DFT results

| compound | space group | case | method | remark | result | expt. |
|---|---|---|---|---|---|---|
| monoclinic Cr2NiAg2Se6 | No. 12 | - | r2SCAN+rVV10 | - | density of states within about 0.4 eV of the Fermi level 0.267 states/eV per atom; largest spin moment on one atom 2.980 μB | - |
| cubic Zn4NbTi | No. 216 | neutral Ti on the Zn site, 24-atom supercell | GAM | - | density of states within about 0.4 eV of the Fermi level 0.976 states/eV per atom | - |
| trigonal PtIrBaS6 | No. 149 | - | OFR2 | - | density of states within about 0.4 eV of the Fermi level 0.811 states/eV per atom | - |
| Cu2CoGeS4 | I-42m | - | PBEsol | not the ground state; doubtful: the moment doesn't fit the electron count, so bands are partly filled on this k-mesh | density of states within about 0.4 eV of the Fermi level 0.480 states/eV per atom; spin polarisation near the Fermi level -42.34 %; largest spin moment on one atom 1.826 μB | - |
| rhombohedral Ge7Si6C3 | No. 160 | - | LDA | - | density of states within about 0.4 eV of the Fermi level 0.120 states/eV per atom | - |
| Ta3MoAs4P4 | Cm | W substituting for Ta (next to 5 As, 3 P and 3 Ta), 1 in 9 | PBEsol | - | density of states within about 0.4 eV of the Fermi level 0.358 states/eV per atom | - |
| orthorhombic Zn5AuCa6 | No. 65 | - | r²SCAN | - | density of states within about 0.4 eV of the Fermi level 0.614 states/eV per atom | - |
| monoclinic Al2Au8Mg | No. 12 | - | SCAN+rVV10 | - | density of states within about 0.4 eV of the Fermi level 0.231 states/eV per atom | - |
| tetragonal ScAsTe | No. 129 | neutral native Sc interstitial, 24-atom supercell | r2SCAN+SOC | - | density of states within about 0.4 eV of the Fermi level 0.162 states/eV per atom | - |
| tetragonal Sn5InY8 | No. 82 | neutral Y vacancy (site 2 of 2), 28-atom supercell | HSE06 | - | density of states within about 0.4 eV of the Fermi level 0.472 states/eV per atom | - |
| monoclinic Ag3Au8Sr | No. 8 | - | optPBE-vdW | - | density of states within about 0.4 eV of the Fermi level 0.247 states/eV per atom | - |
| monoclinic ordered PtSSe0.75Te0.25 | No. 6 | Sb incorporated on the S sublattice (site 3 of 4), 1 in every 8 substituted | r2SCAN+D3(BJ) | - | density of states within about 0.4 eV of the Fermi level 0.210 states/eV per atom | - |
| AlZr3C2 MAX phase | - | - | LDA | - | density of states within about 0.4 eV of the Fermi level 0.337 states/eV per atom | - |
| triclinic Cr5W | No. 2 | - | HSE06 | - | density of states within about 0.4 eV of the Fermi level 0.436 states/eV per atom | - |
| TiAg2Al9 | P4/mmm | neutral Al vacancy (site 1 of 4), 48-atom cell | r2SCAN+D3(BJ) | - | density of states within about 0.4 eV of the Fermi level 0.376 states/eV per atom | - |
| tetragonal GaMnGe | No. 129 | - | PBEsol | - | density of states within about 0.4 eV of the Fermi level 0.597 states/eV per atom; spin polarisation near the Fermi level -38.49 %; largest spin moment on one atom 1.781 μB | ordered moment 1.66 μB (Cu2Sb type, for Mn, M(I) site) |
| Sr6RhGa2 | P31m | In substituting for Ga, 1 in 6 | r2SCAN+SOC | - | density of states within about 0.4 eV of the Fermi level 0.680 states/eV per atom | - |
| monoclinic Pd8As2P | No. 12 | - | PBEsol | - | density of states within about 0.4 eV of the Fermi level 0.355 states/eV per atom; shear modulus (Hill average) 27.32 GPa; Young's modulus (Hill average) 77.87 GPa; Poisson's ratio (Hill average) 0.425; longitudinal speed of sound in a polycrystal 4.448 km/s; transverse speed of sound in a polycrystal 1.605 km/s | - |
| tetragonal Ga5ZnY | No. 123 | neutral Zn vacancy, 28-atom supercell | r2SCAN+D3(BJ) | - | density of states within about 0.4 eV of the Fermi level 0.317 states/eV per atom | - |
| cubic PtTi3 | No. 223 | As incorporated on the Ti sublattice, 1 in every 24 substituted | r2SCAN+SOC | - | density of states within about 0.4 eV of the Fermi level 1.075 states/eV per atom | - |
| orthorhombic Ni3Rh3Nb2 | No. 47 | neutral Rh on the Ni site (next to 4 Nb, 2 Ni and 6 Rh), 32-atom supercell | r2SCAN+rVV10 | - | density of states within about 0.4 eV of the Fermi level 0.610 states/eV per atom | - |
| NiPS | Pca21 | neutral S-on-P antisite, 24-atom cell | HSE06 | - | density of states within about 0.4 eV of the Fermi level 0.453 states/eV per atom | - |
| tetragonal dichromium carbide (Cr2C) | No. 140 | - | r²SCAN | - | density of states within about 0.4 eV of the Fermi level 0.815 states/eV per atom | - |
| YWO4 | Cmmm | neutral W-on-Y antisite, 24-atom cell | PBEsol | - | density of states within about 0.4 eV of the Fermi level 0.435 states/eV per atom | - |
| monoclinic Ga2AlIr2La2 | No. 8 | - | r²SCAN | - | density of states within about 0.4 eV of the Fermi level 0.555 states/eV per atom; shear modulus (Hill average) 38.75 GPa; Young's modulus (Hill average) 103.6 GPa; energy of mixing from La2Ir2Al3 and La2Ir2Ga3 in the C2/m structure 4.106 meV/atom; Poisson's ratio (Hill average) 0.337; longitudinal speed of sound in a polycrystal 4.078 km/s | - |
| tetragonal Al2RhRu2Ta | No. 99 | neutral Ru vacancy (site 4 of 4), 48-atom supercell | r2SCAN+SOC | - | density of states within about 0.4 eV of the Fermi level 0.494 states/eV per atom | - |
| orthorhombic SnRh2 | No. 62 | - | HSEsol+SOC | - | density of states within about 0.4 eV of the Fermi level 0.516 states/eV per atom | - |
| AlB2-type zirconium diboride | - | Ga incorporated on the Zr sublattice, 1 in every 8 substituted | PBEsol | - | density of states within about 0.4 eV of the Fermi level 0.105 states/eV per atom | - |
| monoclinic IrCaB | No. 12 | Ta incorporated on the Ca sublattice, 1 in every 12 substituted | GAM | - | density of states within about 0.4 eV of the Fermi level 0.333 states/eV per atom | - |
| Ni3C | R-3c | Ta substituting for Ni, 1 in 24 | HSE06 | - | density of states within about 0.4 eV of the Fermi level 0.326 states/eV per atom | - |
| monoclinic pentavanadium octasulfide (V5S8) | No. 12 | Li incorporated on the vanadium sublattice (site 1 of 3), 1 in every 10 substituted | PBEsol | doubtful: the moment doesn't fit the electron count, so bands are partly filled on this k-mesh | density of states within about 0.4 eV of the Fermi level 0.655 states/eV per atom; spin polarisation near the Fermi level 6.59 %; net spin moment of the cell 0.880 μB; largest spin moment on one atom 1.371 μB | - |
| Ti2Pt2SSe7 | P3m1 | Cl substituting for Se (site 6 of 7), 1 in 21 | r2SCAN+D3(BJ) | - | density of states within about 0.4 eV of the Fermi level 0.345 states/eV per atom | - |